crystal, space group, method, result
PuY6O12, R-3, r2SCAN+U, net magnetic moment μ 0.00 μB/atom
InSc5, Cm, DFT (r2SCAN), worst-axis resistivity scaling figure of merit ρ0 × λ 105 ×10⁻¹⁶ Ω m²
lead-zinc melilite (ZnPb2Si2O7), -, DFT (r2SCAN), n(Pb 6s) per atom summed over filled states 1.9; occupied Pb 6s band center relative to the valence band maximum -5.11 eV; n(Pb 6p) per atom summed over filled states 0.9; occupied Pb 6p band center relative to the valence band maximum -3.05 eV; n(Zn 3d) per atom summed over filled states 9.9; occupied Zn 3d band center relative to the valence band maximum -4.15 eV
HgAgLi2F8, P-1, DFT (r2SCAN), enthalpy of formation -1.89 eV atom⁻¹
Pd4BaO8, R-3m, r2SCAN shifted to the HSE06 gap, computed absorption onset relative to the band gap 0.05 eV; direct-transition absorption onset at α = 10 × 10⁴ cm⁻¹ 2.19 eV; absorption coefficient at 589 nm from direct transitions 8.1 per μm; ideal solar cell efficiency for a 0.5 μm thick absorber with direct absorption only 28.8 %
PtNiV6, Pm-3, DFT (r2SCAN), electric field gradient Vzz at V 1.95 ×10²¹ V/m²; ηQ(V) 0.82; magnitude of CQ(V) 2.45 MHz; highest V NQR frequency 0.488 MHz; electric field gradient Vzz at Ni 0.27 ×10²¹ V/m²; ηQ(Ni) 0.71
Pd6AuZn, C2/m, DFT (r2SCAN), ħω_p 4.38 eV; rms band velocity at the Fermi level 3.36 ×10⁵ m/s; bulk resistivity × electron mean free path 11.9 ×10⁻¹⁶ Ω m²; minimum plasma frequency 3.72 eV; plasma frequency along the direction where it is highest 4.76 eV; ρλ product along the best axis 9.87 ×10⁻¹⁶ Ω m²
chromium monophosphide (CrP), Pnma, DFT (r2SCAN), bulk modulus B0 86 GPa
Mn2CeNa3Se6, C2/m, DFT (r2SCAN), net magnetic moment μ 0.75 μB/atom
Mn4Se5S, C2/m, DFT (r2SCAN), μ0M 0.89 T; spin polarization at EF 100 %
RbBaSiO3(OH), P21, DFT (r2SCAN), electric field gradient Vzz at Si 4.02 ×10²¹ V/m²; ηQ(Si) 0.29
Ta6Mo5Pt, Immm, DFT (r2SCAN), enthalpy of formation -0.31 eV atom⁻¹